Simulation summary

LDA predicts that CaFeGe2 (space group Cmcm) has a theoretical band gap of 0.00 eV. GGA-PBEsol gives CoIn3 (space group P42/mnm, tetragonal) (+0.75% axial strain in the [110] direction) (remark: doubtful: the average over energy may be far from the value at the Fermi level itself, and can even change the other way) a density of states within about 0.4 eV of the Fermi level of 0.433 states/eV per atom.